First-principles data

Calculations on wurtzite GaN co-doped with Zn (16.7% of cation sites) and Hf (16.7% of cation sites) (unstressed single-domain crystal, disorder represented by a single Ga$_{32}$Zn$_{8}$Hf$_{8}$N$_{48}$ quasirandom cell) with PBEsol (remark: the same calculation in r2SCAN+rVV10 missed its lab check) yield a piezoelectric constant d33 of 9.3 pm/V, a piezoelectric constant d31 of -3.7 pm/V, a piezoelectric constant d15 of -3.6 pm/V and a piezoelectric constant d33,f of a clamped film (along c) of 6.09 pm/V.
Calculations on ZrO$_{2}$ (polar orthorhombic Pca2₁) doped with Zn on 6.25% of the cation sublattice and charge-balanced by vacancies on 3.12% of O sites (fully relaxed (zero stress), one Zr$_{30}$Zn$_{2}$O$_{62}$ SQS realization, single ferroelectric domain, Voigt axes 1 ∥ long lattice vector and 3 ∥ P counted from fluorite) with LDA (remark: not checked against measurements) yield a piezoelectric constant d33 of -2.3 pm/V, a piezoelectric constant d31 of 3.5 pm/V, a piezoelectric constant d32 of -3.8 pm/V, a piezoelectric constant d15 of 2.6 pm/V, a piezoelectric constant d24 of 16.3 pm/V and a piezoelectric constant d33,f of a clamped film (along c) of -2.56 pm/V.
Calculations on ZrO$_{2}$:(Sc,Mo) in the polar Pca2₁ phase, on 6.25% and 3.12% of cation sites respectively (fully relaxed (zero stress), one Zr$_{29}$Sc$_{2}$MoO$_{64}$ SQS realization, single ferroelectric domain, Voigt axes 1 ∥ long lattice vector and 3 ∥ P counted from fluorite) with r2SCAN+rVV10 (remark: not checked against measurements) yield a piezoelectric constant d33 of -2.9 pm/V, a piezoelectric constant d31 of -4.8 pm/V, a piezoelectric constant d32 of -3.4 pm/V, a piezoelectric constant d15 of -4.0 pm/V, a piezoelectric constant d24 of 8.7 pm/V and a piezoelectric constant d33,f of a clamped film (along c) of -5.23 pm/V.
Calculations on wurtzite Al0.83Sc0.17N with Lu on 12.5% of the cation sites (stress-free, one quasi-random Al34Sc8Lu6N48 cell, single domain) with PBEsol (remark: the same calculation in r2SCAN+rVV10 missed its lab check) yield a piezoelectric constant d33 of 21.8 pm/V, a piezoelectric constant d31 of -8.2 pm/V, a piezoelectric constant d15 of -2.9 pm/V and a piezoelectric constant d33,f of a clamped film (along c) of 11.70 pm/V.
With LDA, we obtain for indium-doped wurtzite AlN (25% of cation sites) with dopants filling consecutive basal planes in turn (σ = 0, Al$_{36}$In$_{12}$N$_{48}$ supercell, monodomain) (remark: the same calculation in r2SCAN+rVV10 missed its lab check) a piezoelectric constant d33 of 4.9 pm/V, a piezoelectric constant d31 of -2.4 pm/V, a piezoelectric constant d15 of -5.5 pm/V and a piezoelectric constant d33,f of a clamped film (along c) of 3.49 pm/V.
With PBEsol, we obtain for Al-doped polar orthorhombic HfO$_{2}$ (Pca2₁) with Al on 6.25% of cation sites, compensating vacancies on 1.56% of O sites, and the dopants filling adjacent cation planes normal to b in turn (fully relaxed Hf$_{30}$Al$_{2}$O$_{63}$ supercell, single-domain, x_1 along the long axis and x_3 along P, with P referenced to fluorite) (remark: not checked against measurements) a piezoelectric constant d33 of -2.6 pm/V, a piezoelectric constant d31 of -5.6 pm/V, a piezoelectric constant d32 of -1.3 pm/V, a piezoelectric constant d15 of -4.5 pm/V, a piezoelectric constant d24 of 8.5 pm/V and a piezoelectric constant d33,f of a clamped film (along c) of -4.30 pm/V.
With LDA, we obtain for HfO$_{2}$ in the polar orthorhombic phase (space group Pca2_1, No. 29) with uncompensated V_O on 3.12% of O sites (fully relaxed Hf$_{32}$O$_{62}$ supercell, single-domain, x_1 along the long axis and x_3 along P, with P referenced to fluorite) (remark: not checked against measurements) a piezoelectric constant d33 of -3.9 pm/V, a piezoelectric constant d31 of -0.8 pm/V, a piezoelectric constant d32 of -1.7 pm/V, a piezoelectric constant d15 of -1.2 pm/V, a piezoelectric constant d24 of 7.6 pm/V and a piezoelectric constant d33,f of a clamped film (along c) of -4.82 pm/V.
Calculations on wurtzite Al$_{0.67}$Sc$_{0.33}$N co-doped with Ca (2.08% of cation sites) and Ti (2.08% of cation sites) (unstressed single-domain crystal, disorder represented by a single Al$_{30}$Sc$_{16}$TiCaN$_{48}$ quasirandom cell) with HSE06 (remark: the same calculation in r2SCAN+rVV10 missed its lab check) yield a piezoelectric constant d33 of 25.7 pm/V, a piezoelectric constant d31 of -9.0 pm/V, a piezoelectric constant d15 of -2.3 pm/V and a piezoelectric constant d33,f of a clamped film (along c) of 13.38 pm/V.
With r2SCAN+rVV10, we obtain for zirconium-doped wurtzite GaN (18.8% of the cation sites) with 6.25% compensating cation vacancies (unstressed single-domain crystal, disorder represented by a single Ga$_{36}$Zr$_{9}$N$_{48}$ quasirandom cell) (remark: this method missed its lab check) a piezoelectric constant d33 of 3.2 pm/V, a piezoelectric constant d31 of -1.3 pm/V, a piezoelectric constant d15 of -5.4 pm/V and a piezoelectric constant d33,f of a clamped film (along c) of 2.25 pm/V.
With PBEsol, we obtain for ZrO$_{2}$ (polar orthorhombic Pca2₁) doped with Tb on 6.25% of the cation sublattice and charge-balanced by vacancies on 1.56% of O sites (fully relaxed (zero stress), one Zr$_{30}$Tb$_{2}$O$_{63}$ SQS realization, single ferroelectric domain, Voigt axes 1 ∥ long lattice vector and 3 ∥ P counted from fluorite) (remark: not checked against measurements) a piezoelectric constant d33 of -1.9 pm/V, a piezoelectric constant d31 of -0.1 pm/V, a piezoelectric constant d32 of -3.5 pm/V, a piezoelectric constant d15 of -0.7 pm/V, a piezoelectric constant d24 of 12.1 pm/V and a piezoelectric constant d33,f of a clamped film (along c) of -3.15 pm/V.
Calculations on wurtzite GaN co-doped with Ca (8.33% of cation sites) and Si (8.33% of cation sites) (unstressed single-domain crystal, disorder represented by a single Ga$_{40}$Ca$_{4}$Si$_{4}$N$_{48}$ quasirandom cell) with PBEsol (remark: the same calculation in r2SCAN+rVV10 missed its lab check) yield a piezoelectric constant d33 of 3.5 pm/V, a piezoelectric constant d31 of -1.7 pm/V, a piezoelectric constant d15 of -4.2 pm/V and a piezoelectric constant d33,f of a clamped film (along c) of 2.39 pm/V.
With r2SCAN+rVV10, we obtain for HfO$_{2}$:(La,Nb) in the polar Pca2₁ phase, on 6.25% and 6.25% of cation sites respectively (fully relaxed (zero stress), one Hf$_{28}$La$_{2}$Nb$_{2}$O$_{64}$ SQS realization, single ferroelectric domain, Voigt axes 1 ∥ long lattice vector and 3 ∥ P counted from fluorite) (remark: not checked against measurements) a piezoelectric constant d33 of -2.7 pm/V, a piezoelectric constant d31 of -3.8 pm/V, a piezoelectric constant d32 of -1.5 pm/V, a piezoelectric constant d15 of -3.1 pm/V, a piezoelectric constant d24 of 7.6 pm/V and a piezoelectric constant d33,f of a clamped film (along c) of -4.39 pm/V.
Calculations on HfO$_{2}$ (Pca2₁) doped with Ce at 25% of the cation sublattice (fully relaxed (zero stress), one Hf$_{24}$Ce$_{8}$O$_{64}$ SQS realization, single ferroelectric domain, Voigt axes 1 ∥ long lattice vector and 3 ∥ P counted from fluorite) with HSE06 (remark: not checked against measurements) yield a piezoelectric constant d33 of -1.6 pm/V, a piezoelectric constant d31 of -2.9 pm/V, a piezoelectric constant d32 of -1.4 pm/V, a piezoelectric constant d15 of -2.9 pm/V, a piezoelectric constant d24 of 7.1 pm/V and a piezoelectric constant d33,f of a clamped film (along c) of -2.92 pm/V.
Calculations on wurtzite-structure GaN with 4.17% of its cation sites occupied by In (unstressed single-domain crystal, disorder represented by a single Ga$_{46}$In$_{2}$N$_{48}$ quasirandom cell) with LDA (remark: the same calculation in r2SCAN+rVV10 missed its lab check) yield a piezoelectric constant d33 of 2.9 pm/V, a piezoelectric constant d31 of -1.5 pm/V, a piezoelectric constant d15 of -3.5 pm/V and a piezoelectric constant d33,f of a clamped film (along c) of 2.09 pm/V.
Calculations on wurtzite GaN co-doped with Sr (4.17% of cation sites) and Sn (4.17% of cation sites) (unstressed single-domain crystal, disorder represented by a single Ga$_{44}$Sr$_{2}$Sn$_{2}$N$_{48}$ quasirandom cell) with r2SCAN+rVV10 (remark: this method missed its lab check) yield a piezoelectric constant d33 of 3.3 pm/V, a piezoelectric constant d31 of -1.7 pm/V, a piezoelectric constant d15 of -3.9 pm/V and a piezoelectric constant d33,f of a clamped film (along c) of 2.38 pm/V.
Calculations on wurtzite GaN co-doped with Zn (25% of cation sites) and Nb (12.5% of cation sites) (unstressed single-domain crystal, disorder represented by a single Ga$_{30}$Zn$_{12}$Nb$_{6}$N$_{48}$ quasirandom cell) with r2SCAN+rVV10 (remark: this method missed its lab check) yield a piezoelectric constant d33 of 5.2 pm/V, a piezoelectric constant d31 of -2.2 pm/V, a piezoelectric constant d15 of -3.0 pm/V and a piezoelectric constant d33,f of a clamped film (along c) of 3.62 pm/V.
With LDA, we obtain for polar orthorhombic (Pca21) Hf0.5Zr0.5O2 with N on 1.56% of the anion sites and F on 1.56% of the anion sites (fully relaxed (zero stress), one Hf$_{16}$Zr$_{16}$O$_{62}$NF SQS realization, single ferroelectric domain, Voigt axes 1 ∥ long lattice vector and 3 ∥ P counted from fluorite) (remark: not checked against measurements) a piezoelectric constant d33 of -2.5 pm/V, a piezoelectric constant d31 of -1.1 pm/V, a piezoelectric constant d32 of -2.3 pm/V, a piezoelectric constant d15 of -1.8 pm/V, a piezoelectric constant d24 of 7.9 pm/V and a piezoelectric constant d33,f of a clamped film (along c) of -3.71 pm/V.
Calculations on ZrO$_{2}$ (polar orthorhombic Pca2₁) doped with Tm on 18.8% of the cation sublattice and charge-balanced by vacancies on 4.69% of O sites (fully relaxed (zero stress), one Zr$_{26}$Tm$_{6}$O$_{61}$ SQS realization, single ferroelectric domain, Voigt axes 1 ∥ long lattice vector and 3 ∥ P counted from fluorite) with HSE06 (remark: not checked against measurements; the polar phase is strongly distorted; functionals disagree widely) yield a piezoelectric constant d33 of 1.5 pm/V and a piezoelectric constant d33,f of a clamped film (along c) of 0.70 pm/V.
With HSE06, we obtain for wurtzite Al0.75Sc0.25N with Mg on 8.33% of the cation sites and Zr on 8.33% of the cation sites (stress-free, one quasi-random Al28Sc12Zr4Mg4N48 cell, single domain) (remark: the same calculation in r2SCAN+rVV10 missed its lab check) a piezoelectric constant d33 of 30.0 pm/V, a piezoelectric constant d31 of -10.7 pm/V, a piezoelectric constant d15 of -2.4 pm/V and a piezoelectric constant d33,f of a clamped film (along c) of 14.88 pm/V.
Calculations on wurtzite AlN co-doped with Zn (12.5% of cation sites) and Hf (12.5% of cation sites) (unstressed single-domain crystal, disorder represented by a single Al$_{36}$Zn$_{6}$Hf$_{6}$N$_{48}$ quasirandom cell) with r2SCAN+rVV10 (remark: this method missed its lab check) yield a piezoelectric constant d33 of 12.1 pm/V, a piezoelectric constant d31 of -4.6 pm/V, a piezoelectric constant d15 of -2.8 pm/V and a piezoelectric constant d33,f of a clamped film (along c) of 8.03 pm/V.
Calculations on wurtzite AlN co-doped with Ga (8.33% of cation sites) and Gd (8.33% of cation sites) (unstressed single-domain crystal, disorder represented by a single Al$_{40}$Ga$_{4}$Gd$_{4}$N$_{48}$ quasirandom cell) with LDA (remark: the same calculation in r2SCAN+rVV10 missed its lab check) yield a piezoelectric constant d33 of 7.1 pm/V, a piezoelectric constant d31 of -3.0 pm/V, a piezoelectric constant d15 of -4.4 pm/V and a piezoelectric constant d33,f of a clamped film (along c) of 4.94 pm/V.
With r2SCAN+rVV10, we obtain for wurtzite-structure Ga$_{0.75}$Sc$_{0.25}$N with 12.5% of its cation sites occupied by Gd (unstressed single-domain crystal, disorder represented by a single Ga$_{30}$Sc$_{12}$Gd$_{6}$N$_{48}$ quasirandom cell) (remark: this method missed its lab check) a piezoelectric constant d33 of 19.0 pm/V, a piezoelectric constant d31 of -7.4 pm/V, a piezoelectric constant d15 of -3.7 pm/V and a piezoelectric constant d33,f of a clamped film (along c) of 10.31 pm/V.
Calculations on wurtzite-structure Al$_{0.83}$Sc$_{0.17}$N with 4.17% of its cation sites occupied by Lu (unstressed single-domain crystal, disorder represented by a single Al$_{38}$Sc$_{8}$Lu$_{2}$N$_{48}$ quasirandom cell) with r2SCAN+rVV10 (remark: this method missed its lab check) yield a piezoelectric constant d33 of 11.3 pm/V, a piezoelectric constant d31 of -4.4 pm/V, a piezoelectric constant d15 of -2.9 pm/V and a piezoelectric constant d33,f of a clamped film (along c) of 7.23 pm/V.
Calculations on boron-doped wurtzite AlN (16.7% of cation sites) with dopants filling consecutive basal planes in turn (σ = 0, Al$_{40}$B$_{8}$N$_{48}$ supercell, monodomain) with PBEsol (remark: the same calculation in r2SCAN+rVV10 missed its lab check) yield a piezoelectric constant d33 of 6.0 pm/V, a piezoelectric constant d31 of -2.3 pm/V, a piezoelectric constant d15 of -3.4 pm/V and a piezoelectric constant d33,f of a clamped film (along c) of 4.57 pm/V.